Calculated properties

Crystal	Case	Method	Remark	⁷¹Ga quadrupolar coupling constant C_Q [MHz]	Asymmetry parameter η of the electric field gradient tensor
amorphous phase of InGaZnO4 (270 K/ps quench)	Ga atom (bonded to 4 O; to 5 O without the defect; 3.66 Å from the defect) at an O vacancy (charge +2; the missing O was bonded to 1 In and 2 Zn; nearest metals Zn at 1.9 Å, Zn at 2.3 Å, In at 2.4 Å, Zn at 3.3 Å and In at 3.3 Å)	DFT-r2SCAN	such values missed their lab check; a learned potential made the glass	27.8	0.20